First-principles data

Crystal  Symmetry  Theory  B/G  Longitudinal acoustic velocity [km/s]  Transverse elastic wave velocity vt [km/s]  Average sound speed v_avg [km/s]  T_Debye [K]  Minimum lattice thermal conductivity κ_min [W/(m·K)]
CeB4O6(OH)2Cl  Cc  r2SCAN+U  1.72  6.59  3.77  4.19  565  1.6
PaHSeBr  R3m  r2SCAN+rVV10  1.71  3.00  1.72  1.91  201  0.45